{"formula": "orthorhombic Ca3Pt2Au", "sg": "Cmmm, #65", "xc": "r²SCAN", "single-crystal elastic constant C44 [GPa]": 34.4, "single-crystal elastic constant C55 [GPa]": 33.4, "single-crystal elastic constant C66 [GPa]": 25.7}
{"formula": "tetragonal TmTiGe", "sg": "P4/nmm, #129", "xc": "r²SCAN", "single-crystal elastic constant C11 [GPa]": 155, "single-crystal elastic constant C12 [GPa]": 86.4, "single-crystal elastic constant C13 [GPa]": 51.7, "single-crystal elastic constant C33 [GPa]": 192, "single-crystal elastic constant C44 [GPa]": 63.8, "single-crystal elastic constant C66 [GPa]": 103}